Computed values

A neutral Ge vacancy in B20 RhGe (P213) (32-atom cell, Rh-rich) was studied in rev-vdW-DF2 (remark: doubtful: it includes the strain energy of another functional's geometry), where its formation enthalpy equals 0.9 eV.
Within r2SCAN+D3(BJ)-ATM, the neutral Ge_i defect in wurtzite GeC (#186) (48-atom cell, Ge-rich) (remark: doubtful: it includes the strain energy of another functional's geometry) is found to have a formation enthalpy of 10.8 eV.
Within LAK, the neutral Ni_Pd defect in Ni1 P1 Pd1 (#157) (27-atom cell, from the pure elements) (remark: doubtful: it includes the strain energy of another functional's geometry) is found to have a formation enthalpy of -0.3 eV.
A neutral V vacancy in HfTiVN3 (P3m1) (24-atom cell, from the pure elements) was studied in r²SCAN (remark: doubtful: it includes the strain energy of another functional's geometry), where its formation enthalpy equals 1.3 eV.
Within GGA-PBEsol, a neutral O vacancy (site 5 of 6) in Hf3ZrO8 (Pmm2) (24-atom cell, from the pure elements) (remark: doubtful: it includes the strain energy of another functional's geometry) is found to have a formation enthalpy of 6.2 eV.
Within LAK, a neutral N vacancy in Ta5NbN6 (P-6) (36-atom cell, from the pure elements) (remark: doubtful: it includes the strain energy of another functional's geometry) is found to have a formation enthalpy of 3.3 eV.
Within r2SCAN+rVV10, the neutral H_i defect in ordered In0.6Ga0.4Sb0.4As0.6 (#8) (30-atom cell, from the pure elements) (remark: doubtful: it includes the strain energy of another functional's geometry) is found to have a formation enthalpy of 0.8 eV.
A neutral Mn vacancy (4-fold site) in Mn2CoCuSb2 (R3m) (24-atom cell, from the pure elements) was studied in GGA-PBE, where its formation enthalpy equals 0.2 eV.
The neutral Va_C defect in wurtzite SiC (48-atom cell, C-rich) was studied in MACE-MPA-0 (machine-learned potential), where its formation enthalpy equals 3.3 eV.
Within r2SCAN+D3(BJ)-ATM, a neutral S vacancy (site 3 of 3) in Mo2S3Se (P3m1) (24-atom cell, from the pure elements) is found to have a formation enthalpy of 3.5 eV.
Within r2SCAN+rVV10, a neutral Se vacancy in Zn3SeTe2 (I-4m2) (30-atom cell, from the pure elements) is found to have a formation enthalpy of 3.8 eV.
Within GGA-PBE, the neutral As_Ga defect (site 4 of 4) in ordered GaAs0.25Sb0.75 (#156) (32-atom cell, from the pure elements) is found to have a formation enthalpy of 1.3 eV.
Within GGA-PBEsol, the neutral Va_Sn defect in ordered Sn0.5Ge0.5Te (#123) (32-atom cell, from the pure elements) (remark: doubtful) is found to have a formation enthalpy of 0.7 eV.
The neutral Va_Si defect in Si1 Ti1 (#65) (32-atom cell, Ti-rich) was studied in GGA-PBEsol, where its formation enthalpy equals 1.0 eV.
The neutral Va_S defect (site 2 of 2) in Pb3 S2 Se1 (#164) (36-atom cell, from the pure elements) was studied in SevenNet-0 (machine-learned potential), where its formation enthalpy equals 1.3 eV.
Within GGA-PBE, a neutral Mg-on-V antisite in MgV2O6 (C2/m) (27-atom cell, from the pure elements) is found to have a formation enthalpy of 6.9 eV.